At the PBEsol level, a CoAgAl2(110) slab (space group P4/mmm, No. 123) (d_slab = 6.0 Å) shows a specific surface energy of 1.67 J/m^2.

At the PBEsol level, a GeSiN2O(001) slab (space group P2_1, No. 4) (d_slab = 4.8 Å) shows a specific surface energy of 1.55 J/m^2.

According to revPBE, a Mg4Zn3O7(001) slab (space group C2/m, No. 12) (d_slab = 13.4 Å) (remark: doubtful: it includes the strain energy of another functional's geometry) has a specific surface energy of 0.96 J/m^2.

According to PBEsol, a Ga2NP(11-20) slab (space group P3m1, No. 156) (d_slab = 5.3 Å) has a specific surface energy of 0.68 J/m^2.

At the PBE level, the (110) surface of L10 AuCu (space group P4/mmm) (8.0 Å film) (remark: doubtful: it includes the strain energy of another functional's geometry) shows a specific surface energy of 1.33 J/m^2.

At the PBE level, the (11-20) surface of HfWN2 (space group P-6m2) (7.4 Å film) shows a specific surface energy of 2.34 J/m^2.

At the PBEsol level, a Hg2P3Cl(001) slab (space group C2/c, No. 15) (d_slab = 11.2 Å) shows a specific surface energy of 0.63 J/m^2.

At the PBEsol level, a B2 CoFe(110) slab (d_slab = 4.0 Å) shows a specific surface energy of 2.61 J/m^2.

At the PBEsol level, an Au2CuSn3(10-10) slab (space group P-3m1, No. 164) (d_slab = 7.4 Å) shows a specific surface energy of 0.81 J/m^2.

At the LDA level, a V2CO(11-20) slab (space group R-3m, No. 166) (d_slab = 7.3 Å) shows a specific surface energy of 2.87 J/m^2.

At the PBEsol level, the (11-20) surface of S (space group Pm-3m) (8.9 Å film) shows a specific surface energy of 0.39 J/m^2.

At the PBE level, a FeTi2S2Se2(001) slab (space group C2/m, No. 12) (d_slab = 5.2 Å) (remark: doubtful: it includes the strain energy of another functional's geometry) shows a specific surface energy of 1.07 J/m^2.

According to SevenNet-0 (machine-learned potential), an AgCu2Sn(010) slab (space group P2_1/m, No. 11) (d_slab = 9.0 Å) has a specific surface energy of 0.73 J/m^2.

At the MACE-MPA-0 (machine-learned potential) level, a PdNiSi2(010) slab (space group P2_1/m, No. 11) (d_slab = 5.1 Å) shows a specific surface energy of 1.51 J/m^2.

At the SevenNet-l3i5 (machine-learned potential) level, a SnO2(10-10) slab (space group P3_121, No. 152) (d_slab = 10.6 Å) shows a specific surface energy of 0.20 J/m^2.

At the PBEsol level, a B2 CoGa(110) slab (d_slab = 12.2 Å) (remark: doubtful: it includes the strain energy of another functional's geometry) shows a specific surface energy of 1.78 J/m^2.

According to PBE, a zinc-blende CdSe(110) slab (d_slab = 8.8 Å) has a specific surface energy of 0.27 J/m^2.

At the WC level, a fcc Li(001) slab (d_slab = 10.8 Å) (remark: doubtful: it includes the strain energy of another functional's geometry) shows a specific surface energy of 0.50 J/m^2.

At the LDA level, a ThCr2Si2-type SrCo2P2(101) slab (d_slab = 7.1 Å) (remark: doubtful: it includes the strain energy of another functional's geometry) shows a specific surface energy of 1.39 J/m^2.

According to r2SCAN, an ilmenite-type MgSiO3(11-20) slab (d_slab = 4.7 Å) (remark: doubtful: it includes the strain energy of another functional's geometry) has a specific surface energy of 1.43 J/m^2.

At the PET-MAD-S 1.6 (machine-learned potential) level, a bcc V(110) slab (d_slab = 6.4 Å) shows a specific surface energy of 2.68 J/m^2. Measurements on V (bcc, Im-3m) find a mean surface energy of 2.5 J/m².

According to LDA, a fcc Al(001) slab (d_slab = 8.0 Å) has a specific surface energy of 1.12 J/m^2. Experimentally, Al (Fm-3m) has a mean surface energy of 1.1 J/m² (300 K, approximate).

At the PBEsol level, a NaMnSb(100) slab (space group P4/nmm, No. 129) (d_slab = 10.8 Å) (remark: not the ground state) shows a specific surface energy of 0.64 J/m^2.

At the TPSS level, the (11-20) surface of Pb2SSe (space group P3m1) (4.2 Å film) (remark: doubtful: it includes the strain energy of another functional's geometry) shows a specific surface energy of 0.20 J/m^2.

At the BLYP level, a monoclinic HfO2(001) slab (d_slab = 10.3 Å) (remark: doubtful: it includes the strain energy of another functional's geometry) shows a specific surface energy of 1.06 J/m^2.

According to EAM (force field), a face-centered cubic Au(111) slab (d_slab = 21.2 Å) has a specific surface energy of 1.20 J/m^2. In the lab, Au (Fm-3m) shows a mean surface energy of 1.4 J/m² (solid-vapor).

According to r2SCAN+D3(BJ), a HfZrCN(100) slab (space group Pmn2_1, No. 31) (d_slab = 9.7 Å) (remark: doubtful: it includes the strain energy of another functional's geometry) has a specific surface energy of 3.23 J/m^2.

At the LAK level, a rutile MgF2(101) slab (space group P4_2/mnm, No. 136) (d_slab = 10.3 Å) (remark: doubtful: it includes the strain energy of another functional's geometry) shows a specific surface energy of 0.99 J/m^2.

At the CHGNet 0.3.0 (machine-learned potential) level, a Co(001) slab (space group Fm-3m, No. 225) (d_slab = 13.8 Å) shows a specific surface energy of 1.61 J/m^2. Experimentally, Co (Fm-3m) has a mean surface energy of 1.95 J/m² (solid at melting point).

According to LDA, the (111) surface of Ni (space group Fm-3m) (10.2 Å film) (remark: doubtful: it includes the strain energy of another functional's geometry) has a specific surface energy of 2.49 J/m^2. In the lab, Ni (Fm-3m) shows a mean surface energy of 2.385 J/m² (high temperature, printed temperature unit doubtful).

At the CHGNet 0.3.0 (machine-learned potential) level, a CuFe(11-20) slab (space group R-3m, No. 166) (d_slab = 6.2 Å) shows a specific surface energy of 1.48 J/m^2.

According to SevenNet-l3i5 (machine-learned potential), a VTaO4(100) slab (space group Cmmm, No. 65) (d_slab = 9.9 Å) has a specific surface energy of 1.30 J/m^2.